LaAgSb2 in P4/nmm
functional: r²SCAN
remark: doubtful: it includes the strain energy of another functional's geometry
ΔEf: -0.84 eV atom⁻¹

ordered CaTe0.25Se0.75 in Pm-3m
functional: PET-OMAD-S (machine-learned potential)
bulk modulus: 46 GPa

Ti2NbCN2 in I4mm
functional: SevenNet-l3i5 (machine-learned potential)
cell volume per atom: 10.3 Å3/atom

copper aluminum gallium oxide Cu3AlGa2O6 in C2/m
functional: PET-OMAD-S (machine-learned potential)
aggregate shear-wave velocity VS: 3.210 km/s
Debye temperature from elastic wave velocities: 488.7 K

ordered In0.5Al0.5N in Pmc21
functional: HSE06@PBE
theoretical band gap: 2.49 eV
measured: In0.5Al0.5N (alloy, wurtzite, P63mc): optical gap = 2.56 eV (film, sputtered on sapphire, degenerate n-type 10^20-10^21 cm-3, Burstein-Moss shifted)

cubic diamond (C), (001)-plane biaxial strain: +0.8%
functional: PBE0
theoretical minimum vertical band gap: 7.533 eV
measured: unstrained C (diamond, Fd-3m): smallest direct gap = 7.4 eV (300 K)

BeZnSe2 in P-4m2
functional: GW (G0W0@PBEsol)
theoretical band gap: 3.49 eV

ScCu2In intermetallic in Fm-3m, constrained to the TiCu2In lattice
functional: LDA
electronic DOS in a window of about ±0.2 eV centered on the Fermi energy: 0.332 states/eV per atom
average band velocity magnitude at EF: 6.070 10⁵ m/s
arithmetic mean of the Voigt and Reuss shear moduli: 69.34 GPa
aggregate Young's modulus Y (VRH): 182.9 GPa
elastic stiffness constant C11: 216.2 GPa
elastic stiffness constant C12: 144.7 GPa